amorphous InGaZnO4 (a-InGaZnO4), Zn atom (bonded to 4 O; 3.68 Å from the defect) at interstitial H (charge -1; as a hydroxyl; nearest metals Zn at 2.2 Å, Ga at 2.4 Å, Ga at 2.6 Å, In at 2.7 Å and Ga at 3.1 Å)
functional: HSE06 on r²SCAN geometries
remark: such values missed their lab check; a learned potential made the glass; the structure isn't a minimum in HSE06; metals trap two of the electrons, and in HSE06 such forms are almost never as stable as charge +1; includes a lasting rearrangement of the glass
quadrupole coupling C_Q of ⁶⁷Zn: -12.9 MHz